Simulation summary

Formula & Space group & Theory & Result \\
\hline
In$_{3}$Al$_{2}$P$_{3}$As$_{2}$ & No. 44 & DFT-HSE06 & energy of formation -0.5 eV/atom \\
KTl$_{2}$NbSe$_{4}$ & No. 121 & DFT-r2SCAN & volume 32 Å³/atom \\
Sr2CaNi3Si6 & C2/m & MACE-MPA-0 (machine-learned potential) & energy of formation -0.6 eV/atom \\
LaRu & P63/mmc & MACE-MPA-0 (machine-learned potential) & volume 26 Å³/atom \\